DFT results

[DFT (PBEsol)] tetragonal UCu2Ge2 (space group No. 139), (100) surface, film thickness 6.0 Å: electronic density of states near the Fermi level (within about 0.2 eV) = 1.678 states/eV per atom, degree of spin polarisation around EF = 66.20 %, largest on-site spin moment = 2.460 μ_B
[HSE06 hybrid DFT] hexagonal Ti4AlSiN2 (space group No. 187), (11-20) surface, film thickness 4.4 Å: electronic density of states near the Fermi level (within about 0.2 eV) = 0.467 states/eV per atom
[DFT-LDA] trigonal Ni3Au2CuSn6 (space group No. 164), (10-10) surface, film thickness 10.6 Å: electronic density of states near the Fermi level (within about 0.2 eV) = 0.551 states/eV per atom
[HSE06 hybrid DFT] orthorhombic FeCo3Pd3 (space group No. 44), (100) surface, film thickness 6.6 Å: electronic density of states near the Fermi level (within about 0.2 eV) = 0.243 states/eV per atom, degree of spin polarisation around EF = -7.69 %, largest on-site spin moment = 3.469 μ_B
[DFT (PBEsol)] orthorhombic MoRh2 (space group No. 62), (100) surface, film thickness 9.4 Å: electronic density of states near the Fermi level (within about 0.2 eV) = 1.015 states/eV per atom
[r²SCAN+SOC] tetragonal AgCu5 (space group No. 123), (110) surface, film thickness 7.5 Å (remark: doubtful): electronic density of states near the Fermi level (within about 0.2 eV) = 0.351 states/eV per atom
[DFT (PBEsol)] orthorhombic ZrPdIn2 (space group No. 63), (001) surface, film thickness 13.9 Å: electronic density of states near the Fermi level (within about 0.2 eV) = 0.617 states/eV per atom
[r2SCAN meta-GGA] tetragonal La2Ni2In (space group No. 127), (100) surface, film thickness 7.5 Å: electronic density of states near the Fermi level (within about 0.2 eV) = 0.718 states/eV per atom